Simulation summary

- alpha-cristobalite SiO2(101) with 4.9 surface Si-H sites/nm², reaction Si-H* + Hf(MeCp)2Me(OMe) → Si-Hf(MeCp)2(OMe)* + CH4 (Hf(MeCp)2Me(OMe) = methoxo(methyl)bis(methylcyclopentadienyl)hafnium), surface cell area 1.63 nm²: r²SCAN+rVV10 Bader charge of the reacting Si atom at the transition state 2.51 e, Bader charge of the reacting H atom at the transition state -0.16 e, Bader charge of the reacting Hf atom at the transition state 2.25 e, Bader charge of the reacting C atom at the transition state -0.37 e
- amorphous Al2O3 with 7.2 OH per 100 Å² of surface, reaction O-[C3H9Si]* + MoO2(acac)2 → O-MoO(acac)2(O[C3H9Si])* (MoO2(acac)2 = bis(acetylacetonato)dioxomolybdenum) at a full inhibitor layer of (dimethylamino)trimethylsilane (bound by SiMe3(NMe2) + H* → SiC3H9* + C2H7N; 2.7 per nm²), surface cell area 1.11 nm²: r²SCAN+rVV10 (remark: one patch of a glass that a learned potential made; the slab has a lower form) Bader charge of the reacting Si atom at the transition state 3.04 e, Bader charge of the reacting Mo atom at the transition state 2.75 e
- bare CoSi2(111) with the surface stacking sequence Si/Co/Si, reaction MoCl5 → MoCl4* + Cl*, surface cell area 1.10 nm²: r²SCAN+rVV10 Bader charge of the reacting Si atom at the transition state 0.92 e, Bader charge of the reacting Mo atom at the transition state 1.32 e, Bader charge of the reacting Cl atom at the transition state -0.67 e